Calculated properties

Q: What does r2SCAN meta-GGA give for the bcc Mo(110) / 4 atomic planes of hcp Ti(0001) / bcc Mo(110) junction (listed from the bottom up, matched at 15:14:15 surface cells, strained by up to 0.9%, close-packed rows parallel) (remark: an idealized interface)?
A: The interface distance d_int between Ti and the top Mo is 2.28 Å and the minimum interatomic distance d(Ti–Mo) from the Ti to the upper Mo is 2.65 Å.

Q: What does r2SCAN meta-GGA give for the Rh/TiN/Rh sandwich with fcc (111) metal and a 15-plane, N-terminated B1 TiN(111) interlayer (bottom-to-top order, 9:7:9 commensurate interface supercell (surface cells per layer), max. strain 1.2%, layer-to-layer twist of close-packed rows 19°, then 19°, top electrode twinned with respect to the bottom one) (remark: an idealized interface)?
A: The interplanar separation across the lower Rh/TiN interface is 1.88 Å, the minimum Rh–N separation across the lower Rh/TiN interface is 1.98 Å and the minimum Rh–Ti separation across the lower Rh/TiN interface is 2.91 Å.

Q: What does r2SCAN meta-GGA give for the hcp Ru(0001) / AlAu2-terminated P21/m AuAl(101) junction (bottom-up sequence, lattice matching 10:2 (surface cells), largest strain 2.7%, in-plane rotation of close-packed rows 8° per successive crystal) (remark: an idealized interface)?
A: The d⊥ between lower Ru and upper AuAl is 2.34 Å, the interfacial Ru-Al bond length (shortest), lower Ru and upper AuAl is 2.53 Å and the interfacial Ru-Au bond length (shortest), lower Ru and upper AuAl is 2.69 Å.

Task: estimate the r2SCAN meta-GGA result for the CsCl-type NiAl(110) / 4 atomic planes of bcc W(110) / CsCl-type NiAl(110) junction (bottom layer first, near-coincidence cell with 4, 6 and 4 surface unit cells, strain no more than 2.9%, twist angles between neighbouring crystals' close-packed directions θ1 = 16°, θ2 = 16°) (remark: an idealized interface).
Answer: interlayer spacing (between the lower NiAl and the W) 2.27 Å, minimum interatomic distance d_min(Al–W) from the lower NiAl slab to the W layer 2.69 Å and minimum interatomic distance d_min(Ni–W) from the lower NiAl slab to the W layer 2.58 Å

Q: What does r2SCAN meta-GGA give for the fcc Cu(111) / L12 Zr3Al(111) junction (bottom-up sequence, lattice matching 19:3 (surface cells), largest strain 1.4%, in-plane rotation of close-packed rows 7° per successive crystal) (remark: an idealized interface)?
A: The d⊥ between lower Cu and upper Zr3Al is 2.35 Å, the interfacial Cu-Al bond length (shortest), lower Cu and upper Zr3Al is 2.46 Å and the interfacial Cu-Zr bond length (shortest), lower Cu and upper Zr3Al is 2.61 Å.

Q: What does r2SCAN meta-GGA give for the interface between bcc W(110) and CsCl-structured RuAl(110) (bottom-up sequence, lattice matching 11:6 (surface cells), largest strain 0.9%, in-plane rotation of close-packed rows 9° per successive crystal) (remark: an idealized interface)?
A: The d⊥ between lower W and upper RuAl is 2.31 Å, the interfacial W-Al bond length (shortest), lower W and upper RuAl is 2.64 Å and the interfacial W-Ru bond length (shortest), lower W and upper RuAl is 2.46 Å.

Task: estimate the r2SCAN+rVV10 result for the bcc Mo(110) / one sheet of graphene / hcp Ru(0001) junction (listed from the bottom up, matched at 17:24:18 surface cells, strained by up to 2.6%, each crystal's close-packed rows turned from the last one's by 5° then 29°, taking the sheet's zigzag rows) (remark: an idealized interface; a layer is distorted or partly rebuilt).
Answer: interlayer spacing (between the lower Mo and the graphene) 2.56 Å and shortest Mo-C distance (between the lower Mo and the graphene) 2.23 Å

Q: What does r2SCAN meta-GGA give for the fcc Cu(111) / Al-terminated θ-CuAl2(110) junction (bottom-up sequence, lattice matching 4:1 (surface cells), largest strain 2.7%, in-plane rotation of close-packed rows 28° per successive crystal) (remark: an idealized interface)?
A: The d⊥ between lower Cu and upper CuAl2 is 1.95 Å, the interfacial Cu-Al bond length (shortest), lower Cu and upper CuAl2 is 2.43 Å and the shortest Cu-Cu distance (between the lower Cu and the upper CuAl2) is 2.57 Å.

Q: What does r2SCAN+rVV10 give for the hcp Ru(0001) / one sheet of 2H-MoS2 / hcp Ru(0001) junction (listed from the bottom up, matched at 4:3:4 surface cells, strained by up to 1%, each crystal's close-packed rows turned from the last one's by 30° then 30°, taking the sheet's zigzag rows) (remark: an idealized interface)?
A: The interlayer spacing (between the 2H-MoS2 and the upper Ru) is 2.25 Å, the shortest S-Ru distance (between the 2H-MoS2 and the upper Ru) is 2.37 Å and the shortest Mo-Ru distance (between the 2H-MoS2 and the upper Ru) is 3.78 Å.

Q: What does r2SCAN meta-GGA give for the fcc Cu(111) / Si-terminated fluorite CoSi2(111) junction (stack given from the bottom up, 9/4 in-plane cell matching, maximum strain 0.5%, parallel close-packed rows) (remark: an idealized interface)?
A: The d⊥ between lower Cu and upper CoSi2 is 1.94 Å, the interfacial Cu-Si bond length (shortest), lower Cu and upper CoSi2 is 2.24 Å and the interfacial Cu-Co bond length (shortest), lower Cu and upper CoSi2 is 2.57 Å.

Task: estimate the r2SCAN meta-GGA result for the Mo/Ru/Mo structure with (110)-oriented bcc Mo on both sides of 7 monolayers of (0001)-oriented hcp Ru (bottom layer first, near-coincidence cell with 14, 15 and 14 surface unit cells, strain no more than 1.8%, twist angles between neighbouring crystals' close-packed directions θ1 = 11°, θ2 = 11°) (remark: an idealized interface).
Answer: plane-to-plane distance from the lowest ruthenium layer to the molybdenum layer directly beneath it 2.27 Å and min. interfacial d(Mo-Ru) (bottom Mo to Ru layer) 2.44 Å

Task: estimate the r2SCAN meta-GGA result for the Ir/TiC/Ir trilayer of fcc Ir(111) and rock-salt TiC(001), the TiC being 4 atomic planes thick (bottom-to-top order, 16:11:16 commensurate interface supercell (surface cells per layer), max. strain 1.3%, layer-to-layer twist of close-packed rows 4°, then 4°, top electrode twinned with respect to the bottom one) (remark: an idealized interface; a lower structure may exist).
Answer: upper-interface interlayer spacing, TiC–Ir 1.99 Å, minimum C-Ir distance at the interface between the TiC and the upper Ir 1.98 Å and minimum Ti-Ir distance at the interface between the TiC and the upper Ir 2.48 Å

Q: What does r2SCAN meta-GGA give for the D022 Al3Ti(112) / 7 atomic planes of Ta-terminated rock-salt TaN(111) / D022 Al3Ti(112) junction (bottom-to-top order, 3:10:3 commensurate interface supercell (surface cells per layer), max. strain 1.5%, layer-to-layer twist of close-packed rows 28°, then 28°, top and bottom electrodes aligned) (remark: an idealized interface)?
A: The interlayer separation d (lower Al3Ti/TaN) is 2.39 Å, the shortest Al-N distance across the bottom TaN/Al3Ti interface is 3.58 Å, the shortest Al-Ta distance across the bottom TaN/Al3Ti interface is 2.60 Å, the shortest Ti-N distance across the bottom TaN/Al3Ti interface is 3.78 Å and the shortest Ti-Ta distance across the bottom TaN/Al3Ti interface is 2.69 Å.

Q: What does r2SCAN meta-GGA give for the bcc Mo(110) / CsCl-type OsSi(110) junction (listed from the bottom up, matched at 11:6 surface cells, strained by up to 1.4%, each crystal's close-packed rows turned from the last one's by 9°) (remark: an idealized interface)?
A: The d⊥ between lower Mo and upper OsSi is 2.30 Å, the interfacial Mo-Si bond length (shortest), lower Mo and upper OsSi is 2.47 Å and the interfacial Mo-Os bond length (shortest), lower Mo and upper OsSi is 2.57 Å.

Q: What does r2SCAN meta-GGA give for the Si-terminated fluorite NiSi2(111) / 7 atomic planes of Ti-terminated rock-salt TiN(111) / Si-terminated fluorite NiSi2(111) junction (bottom-to-top order, 7:12:7 commensurate interface supercell (surface cells per layer), max. strain 1.9%, layer-to-layer twist of close-packed rows 11°, then 11°, top electrode twinned with respect to the bottom one) (remark: an idealized interface)?
A: The interlayer separation d (lower NiSi2/TiN) is 2.11 Å, the shortest Si-N distance across the bottom TiN/NiSi2 interface is 3.33 Å, the shortest Si-Ti distance across the bottom TiN/NiSi2 interface is 2.40 Å and the shortest Ni-Ti distance across the bottom TiN/NiSi2 interface is 2.96 Å.

Q: What does r2SCAN meta-GGA give for the heterophase boundary joining fcc Ir(111) to C49-structured ZrSi2(001) (bottom-up sequence, lattice matching 17:4 (surface cells), largest strain 1.6%, in-plane rotation of close-packed rows 11° per successive crystal) (remark: an idealized interface)?
A: The d⊥ between lower Ir and upper ZrSi2 is 1.85 Å, the interfacial Ir-Si bond length (shortest), lower Ir and upper ZrSi2 is 2.26 Å and the interfacial Ir-Zr bond length (shortest), lower Ir and upper ZrSi2 is 2.60 Å.

Task: estimate the r2SCAN meta-GGA result for the C11b-MoSi2(110)/B1-TaN(111) (7 atomic planes, N-terminated)/C11b-MoSi2(110) stack (bottom layer first, near-coincidence cell with 3, 7 and 3 surface unit cells, strain no more than 3.3%, twist angles between neighbouring crystals' close-packed directions θ1 = 19°, θ2 = 19°) (remark: an idealized interface).
Answer: interlayer separation d (lower MoSi2/TaN) 1.93 Å, shortest Si-N distance across the bottom TaN/MoSi2 interface 1.83 Å, shortest Si-Ta distance across the bottom TaN/MoSi2 interface 2.90 Å, shortest Mo-N distance across the bottom TaN/MoSi2 interface 2.21 Å and shortest Mo-Ta distance across the bottom TaN/MoSi2 interface 2.88 Å

Task: estimate the r2SCAN meta-GGA result for the fcc Cu(111) / 4 atomic planes of Mo2N (fcc metal with ordered N in half of its octahedral holes)(001) / fcc Cu(111) junction (bottom-to-top order, 10:3:10 commensurate interface supercell (surface cells per layer), max. strain 2%, layer-to-layer twist of close-packed rows 14°, then 14°, top electrode twinned with respect to the bottom one) (remark: an idealized interface).
Answer: upper-interface interlayer spacing, Mo2N–Cu 2.33 Å, minimum N-Cu distance at the interface between the Mo2N and the upper Cu 2.22 Å and minimum Mo-Cu distance at the interface between the Mo2N and the upper Cu 2.58 Å

Q: What does r2SCAN meta-GGA give for the B20 CoSi(001) / 4 atomic planes of bcc Ta(110) / B20 CoSi(001) junction (bottom layer first, near-coincidence cell with 5, 12 and 5 surface unit cells, strain no more than 3.2%, twist angles between neighbouring crystals' close-packed directions θ1 = 8°, θ2 = 8°) (remark: an idealized interface)?
A: The interlayer spacing (between the Ta and the upper CoSi) is 2.42 Å, the shortest distance from Ta atoms in the tantalum layer to Si atoms in the upper CoSi is 2.44 Å and the shortest distance from Ta atoms in the tantalum layer to Co atoms in the upper CoSi is 2.34 Å.

Task: estimate the r2SCAN meta-GGA result for the fcc Rh(111) / 2 atomic planes of bcc W(110) / fcc Rh(111) junction (listed from the bottom up, matched at 6:5:6 surface cells, strained by up to 2.6%, each crystal's close-packed rows turned from the last one's by 19° then 19°, the two leads aligned) (remark: an idealized interface).
Answer: interface distance d_int between W and the top Rh 2.25 Å and minimum interatomic distance d(W–Rh) from the W to the upper Rh 2.44 Å

Q: What does r2SCAN meta-GGA give for the rock-salt TiN(001) / fcc Al(111) junction (listed from the bottom up, matched at 10:12 surface cells, strained by up to 3%, close-packed rows parallel) (remark: an idealized interface)?
A: The interlayer spacing (between the lower TiN and the upper Al) is 2.06 Å, the shortest N–Al distance across the interface between the lower TiN and upper Al slabs is 1.99 Å and the shortest Ti–Al distance across the interface between the lower TiN and upper Al slabs is 2.89 Å.

Q: What does r2SCAN meta-GGA give for the bcc W(110) / Pd3Si-terminated Fe2P-type Pd2Si(0001) junction (bottom-up sequence, lattice matching 21:4 (surface cells), largest strain 1.9%, in-plane rotation of close-packed rows 14° per successive crystal) (remark: an idealized interface)?
A: The d⊥ between lower W and upper Pd2Si is 2.24 Å, the interfacial W-Si bond length (shortest), lower W and upper Pd2Si is 2.47 Å and the interfacial W-Pd bond length (shortest), lower W and upper Pd2Si is 2.63 Å.

Q: What does r2SCAN meta-GGA give for the fcc Rh(111)/CsCl-type RhAl(110) interface (stack given from the bottom up, 10/5 in-plane cell matching, maximum strain 2.4%, parallel close-packed rows) (remark: an idealized interface)?
A: The d⊥ between lower Rh and upper RhAl is 2.22 Å, the interfacial Rh-Al bond length (shortest), lower Rh and upper RhAl is 2.50 Å and the shortest Rh-Rh distance (between the lower Rh and the upper RhAl) is 2.66 Å.

Q: What does r2SCAN meta-GGA give for the bcc Mo(110) / 4 atomic planes of bcc Ta(110) / fcc Cu(111) junction (bottom layer first, near-coincidence cell with 7, 7 and 9 surface unit cells, strain no more than 3.9%, twist angles between neighbouring crystals' close-packed directions θ1 = 0°, θ2 = 6°) (remark: an idealized interface)?
A: The interface distance d_int between Ta and the top Cu is 2.31 Å and the minimum interatomic distance d(Ta–Cu) from the Ta to the upper Cu is 2.69 Å.

Q: What does r2SCAN meta-GGA give for the C40 TaSi2(0001) / 7 atomic planes of Ta-terminated rock-salt TaN(111) / C40 TaSi2(0001) junction (bottom layer first, near-coincidence cell with 3, 7 and 3 surface unit cells, strain no more than 0.4%, twist angles between neighbouring crystals' close-packed directions θ1 = 17°, θ2 = 17°) (remark: an idealized interface)?
A: The interlayer separation d (lower TaSi2/TaN) is 2.30 Å, the shortest Si-N distance across the bottom TaN/TaSi2 interface is 3.55 Å, the shortest Si-Ta distance across the bottom TaN/TaSi2 interface is 2.48 Å, the shortest Ta-N distance across the bottom TaN/TaSi2 interface is 3.74 Å and the shortest Ta-Ta distance (between the lower TaSi2 and the TaN) is 2.71 Å.

Q: What does r2SCAN meta-GGA give for the (110)_bcc//(111)_fcc Ta/Ir interphase boundary (bottom-up sequence, lattice matching 5:6 (surface cells), largest strain 0.6%, in-plane rotation of close-packed rows 19° per successive crystal) (remark: an idealized interface)?
A: The interplanar spacing across the interface between the lower Ta and upper Ir crystals is 2.30 Å and the minimum Ta-Ir distance between the bottom Ta layer and the top Ir layer is 2.51 Å.

Q: What does r2SCAN meta-GGA give for the hcp Ru(0001) / 4 atomic planes of W2N (fcc metal with ordered N in half of its octahedral holes)(001) / hcp Ru(0001) junction (bottom layer first, near-coincidence cell with 15, 5 and 15 surface unit cells, strain no more than 2.4%, twist angles between neighbouring crystals' close-packed directions θ1 = 4°, θ2 = 4°) (remark: an idealized interface; a layer is distorted or partly rebuilt; a lower structure may exist)?
A: The upper-interface interlayer spacing, W2N–Ru is 2.34 Å, the minimum N-Ru distance at the interface between the W2N and the upper Ru is 2.27 Å and the minimum W-Ru distance at the interface between the W2N and the upper Ru is 2.42 Å.

Task: estimate the r2SCAN meta-GGA result for the hcp-Re(0001)/fcc-Cu(111) heterointerface (bottom-up sequence, lattice matching 13:16 (surface cells), largest strain 0.8%, in-plane rotation of close-packed rows 14° per successive crystal) (remark: an idealized interface).
Answer: interplanar spacing across the interface between the lower Re and upper Cu crystals 2.29 Å and minimum Re-Cu distance between the bottom Re layer and the top Cu layer 2.51 Å

Task: estimate the r2SCAN meta-GGA result for CsCl-structure RuSi(110) / 7-plane Ta-terminated rock-salt TaN(111) / CsCl-structure RuSi(110) (bottom layer first, near-coincidence cell with 8, 11 and 8 surface unit cells, strain no more than 3.6%, twist angles between neighbouring crystals' close-packed directions θ1 = 8°, θ2 = 8°) (remark: an idealized interface).
Answer: interplanar spacing across the interface between TaN and the upper RuSi 2.29 Å, d_min(N-Si) between the TaN and the top RuSi 3.44 Å, d_min(N-Ru) between the TaN and the top RuSi 3.64 Å, d_min(Ta-Si) between the TaN and the top RuSi 2.46 Å and d_min(Ta-Ru) between the TaN and the top RuSi 2.51 Å

Q: What does r2SCAN meta-GGA give for the fcc Ir(111) / Mo-terminated A15 Mo3Al(001) junction (listed from the bottom up, matched at 15:4 surface cells, strained by up to 1.5%, each crystal's close-packed rows turned from the last one's by 14°) (remark: an idealized interface)?
A: The d⊥ between lower Ir and upper Mo3Al is 0.17 Å, the interfacial Ir-Al bond length (shortest), lower Ir and upper Mo3Al is 2.39 Å and the interfacial Ir-Mo bond length (shortest), lower Ir and upper Mo3Al is 2.50 Å.

Task: estimate the r2SCAN meta-GGA result for CsCl-structure RhAl(110) / 7-plane N-terminated rock-salt TaN(111) / CsCl-structure RhAl(110) (bottom layer first, near-coincidence cell with 8, 12 and 8 surface unit cells, strain no more than 2.9%, twist angles between neighbouring crystals' close-packed directions θ1 = 7°, θ2 = 7°) (remark: an idealized interface; a layer is distorted or partly rebuilt).
Answer: interlayer separation d (lower RhAl/TaN) 1.94 Å, shortest Al-N distance across the bottom TaN/RhAl interface 1.94 Å, shortest Al-Ta distance across the bottom TaN/RhAl interface 3.07 Å, shortest Rh-N distance across the bottom TaN/RhAl interface 2.17 Å and shortest Rh-Ta distance across the bottom TaN/RhAl interface 2.76 Å

Task: estimate the r2SCAN meta-GGA result for the bcc Mo(110) / 3 atomic planes of Ta-terminated rock-salt TaN(111) / fcc Cu(111) junction (bottom layer first, near-coincidence cell with 10, 9 and 12 surface unit cells, strain no more than 3.8%, twist angles between neighbouring crystals' close-packed directions θ1 = 0°, θ2 = 29°) (remark: an idealized interface).
Answer: upper-interface interlayer spacing, TaN–Cu 2.21 Å, minimum N-Cu distance at the interface between the TaN and the upper Cu 3.52 Å and minimum Ta-Cu distance at the interface between the TaN and the upper Cu 2.51 Å